HSE06-D3(BJ)//r2SCAN+rVV10 predicts that tetrakis(dimethylamido)hafnium adsorbed on a full inhibitor layer of imidazole (bound by imidazole + OH* → C3H3N2* + H2O; 3.3 per nm²), less one molecule per cell, on non-crystalline HfO2 with 6.7 surface OH groups per square nanometer (1.19 nm² of surface per supercell) (remark: not checked against measurements; a better pose may have been missed; one patch of a glass that a learned potential made) has a molecular adsorption energy (negative if bound) of -1.48 eV.